Calculated properties

When the tetragonal YVO4 (100)/cubic PbTe (110) heterojunction is calculated with r2SCAN+rVV10 with HSE06 band edges, the valence-band edge of YVO4 above that of PbTe is -3.75 eV and the conduction-band edge of YVO4 above that of PbTe is 0.320 eV.
When Fm-3m LuN(100) on Fddd RuAl2(001) is calculated with r2SCAN+rVV10, the separation work is 1.69 J/m², the minimum distance across the interface d_min is 2.02 Å and the interfacial dipole shift is -1.59 eV.
When the interface of Si0.75Ge0.125Sn0.125 with Si (substrate: Si(001)) is calculated with HSE06 with spin–orbit coupling, the conduction-band edge of Si above that of Si0.75Ge0.125Sn0.125 is -0.00400 eV, the valence-band edge of Si0.75Ge0.125Sn0.125 above that of Si is 0.597 eV, the theoretical energy gap of Si0.75Ge0.125Sn0.125 is 0.530 eV and the theoretical energy gap of Si is 1.12 eV.
When cubic MgO (100) deposited on trigonal Ge2Sb2Te5 (0001) is calculated with r2SCAN+rVV10, the separation work is 0.324 J/m², the minimum distance across the interface d_min is 3.39 Å and the interfacial dipole shift is -0.0629 eV.
We ran r2SCAN+rVV10 on cubic Pt (111) deposited on orthorhombic PbBr2 (001) (remark: this method failed a lab check: work of separation) and found that its separation work is 0.852 J/m².
When Sr-terminated orthorhombic perovskite-type SrHfO3 (101) with a Pt (001) overlayer is calculated with r2SCAN+rVV10 with HSE06 band edges, the n-SBH is 2.95 eV.
When the interface of GaSb with InAlAs (81.25% In) (substrate: In0.555Ga0.445As(001)) is calculated with HSE06 with spin–orbit coupling, the conduction-band edge of In0.8125Al0.1875As above that of GaSb is -0.777 eV, the valence-band edge of GaSb above that of In0.8125Al0.1875As is 0.874 eV, the theoretical energy gap of GaSb is 0.653 eV and the theoretical energy gap of In0.8125Al0.1875As is 0.749 eV.
We ran r2SCAN+rVV10 with HSE06 band edges on Pm-3m RbCaF3(100) on Aea2 Si2CN4(100) and found that its valence-band edge of RbCaF3 above that of Si2CN4 is -2.38 eV and its conduction-band edge of RbCaF3 above that of Si2CN4 is 0.564 eV.
When Mg2Zn2InNS4 (Pca2_1, #29) is calculated with HSE06 with spin-orbit coupling where it matters, over all directions, the conduction-band effective mass is 0.39 mₑ.
When Ti4GeSi3 (P2_1/m, #11) is calculated with DFT-r2SCAN, the volume per atom is 15.0 A^3/atom.
When the monoclinic Te2O5 (001)/hexagonal GaN (10-10) heterojunction is calculated with r2SCAN+rVV10 with HSE06 band edges, the valence-band edge of Te2O5 above that of GaN is -1.35 eV and the conduction-band edge of Te2O5 above that of GaN is -1.21 eV.
When cubic Fe (100) deposited on tetragonal ZnF2 (110) is calculated with r2SCAN+rVV10, the minimum distance across the interface d_min is 1.96 Å and the interfacial dipole shift is -1.68 eV.
When a film of cubic PrCd (100) on cubic BaZrO3 (100) is calculated with r2SCAN+rVV10 with HSE06 band edges (remark: this method failed a lab check: a barrier's change between two metals on one substrate; 4f levels left out), the n-SBH is 0.197 eV and the p-SBH is 4.48 eV.
When trigonal CaSb2O6 (10-12) deposited on tetragonal ZnGa2S4 (100), coincidence cell 2 is calculated with r2SCAN+rVV10, the separation work is 0.541 J/m², the minimum distance across the interface d_min is 1.81 Å and the interfacial dipole shift is -0.310 eV.
We ran r2SCAN+rVV10 on HgCdS2 (Pna21) and found that its ΔH_f is -0.49 eV atom⁻¹.
We ran r2SCAN+rVV10 with HSE06 band edges on the cubic NaCl (100)/rhombohedral Ca2AsI (10-14) heterojunction and found that its valence-band edge of NaCl above that of Ca2AsI is -4.00 eV and its conduction-band edge of NaCl above that of Ca2AsI is 0.578 eV.
We ran HSE06 with spin–orbit coupling on the interface of In0.4375Ga0.5625As0.625P0.375 with InAlP (43.75% In) (substrate: GaAs(001)) and found that its valence-band edge of In0.4375Ga0.5625As0.625P0.375 above that of In0.4375Al0.5625P is 0.744 eV and its theoretical energy gap of In0.4375Ga0.5625As0.625P0.375 is 1.20 eV.
When P42/mnm MgF2(110) on Pm-3m TlCl(110) is calculated with r2SCAN+rVV10 with HSE06 band edges, the valence-band edge of MgF2 above that of TlCl is -4.05 eV and the conduction-band edge of MgF2 above that of TlCl is 3.32 eV.
When F-43m ZnS(110) on I-42d CuInS2(110) is calculated with r2SCAN+rVV10, the separation work is 1.27 J/m², the minimum distance across the interface d_min is 2.29 Å and the interfacial dipole shift is -0.0327 eV.
When cubic CsF (110) deposited on cubic InAs (110), coincidence cell 3 is calculated with r2SCAN+rVV10, the separation work is 0.699 J/m², the minimum distance across the interface d_min is 2.21 Å and the interfacial dipole shift is -3.12 eV.
We ran r2SCAN+rVV10 on orthorhombic BaSiO3 (001) deposited on cubic ZnS (110) and found that its separation work is 0.873 J/m², its minimum distance across the interface d_min is 2.01 Å and its interfacial dipole shift is -2.33 eV.
When orthorhombic BaCO3 (100) deposited on monoclinic CaAl4O7 (100) is calculated with r2SCAN+rVV10, the separation work is 1.22 J/m², the minimum distance across the interface d_min is 1.94 Å and the interfacial dipole shift is -0.696 eV.
When rhombohedral PdCoO2 (0001) deposited on cubic Ti3AlC (111), coincidence cell 4 is calculated with r2SCAN+rVV10, the separation work is 6.22 J/m², the minimum distance across the interface d_min is 2.29 Å and the Φ(PdCoO2) − Φ(Ti3AlC) is 0.0127 eV.
When orthorhombic Mg2SiO4 (010) deposited on rhombohedral InGaZnO4 (11-20) is calculated with r2SCAN+rVV10, the separation work is 1.41 J/m², the minimum distance across the interface d_min is 1.87 Å and the interfacial dipole shift is -0.204 eV.
When trigonal Ag2F (10-10) deposited on tetragonal SnO2 (101), coincidence cell 3 is calculated with r2SCAN+rVV10, the minimum distance across the interface d_min is 2.02 Å and the interfacial dipole shift is -0.783 eV.
We ran DFT-r2SCAN on Na3CuTa2Sb2O12(112) surface (P4_2/n, #86) (remark: perhaps lowered by a distortion) and found that its surface energy is 1.25 J/m².
When the hexagonal PbI2 (0001) [4H polytype]/cubic CdTe (111)A heterojunction, coincidence cell 2 is calculated with r2SCAN+rVV10 with HSE06 band edges, the valence-band edge of PbI2 above that of CdTe is -1.81 eV and the conduction-band edge of PbI2 above that of CdTe is -0.905 eV.
We ran r2SCAN+rVV10 on orthorhombic ScGe (111) deposited on orthorhombic ScSi (111) and found that its separation work is 2.73 J/m², its minimum distance across the interface d_min is 2.50 Å and its Φ(ScGe) − Φ(ScSi) is 0.0499 eV.
We ran HSE06 with spin–orbit coupling on the interface of AlGaN (62.5% Al) with AlGaN (18.75% Al) (substrate: Al0.625Ga0.375N(0001)) and found that its conduction-band edge of Al0.1875Ga0.8125N above that of Al0.625Ga0.375N is -0.538 eV, its theoretical energy gap of Al0.625Ga0.375N is 4.61 eV and its theoretical energy gap of Al0.1875Ga0.8125N is 3.66 eV.
When the interface of GaAsSb (93.75% Sb) with Al0.75Ga0.25As0.0625Sb0.9375 (substrate: GaSb(001)) is calculated with HSE06 with spin–orbit coupling, the conduction-band edge of Al0.75Ga0.25As0.0625Sb0.9375 above that of GaAs0.0625Sb0.9375 is 0.547 eV, the valence-band edge of GaAs0.0625Sb0.9375 above that of Al0.75Ga0.25As0.0625Sb0.9375 is 0.365 eV, the theoretical energy gap of GaAs0.0625Sb0.9375 is 0.500 eV and the theoretical energy gap of Al0.75Ga0.25As0.0625Sb0.9375 is 1.41 eV.
We ran r2SCAN+rVV10 on rhombohedral PtCoO2 (11-20) deposited on hexagonal WSe2 (0001), coincidence cell 2 and found that its minimum distance across the interface d_min is 2.61 Å and its interfacial dipole shift is 0.410 eV.
We ran r2SCAN+rVV10 with HSE06 band edges on Fm-3m NaCl(110) on Ia-3 Gd2O3(110) (remark: 4f levels left out) and found that its valence-band edge of NaCl above that of Gd2O3 is -0.296 eV and its conduction-band edge of NaCl above that of Gd2O3 is 0.998 eV.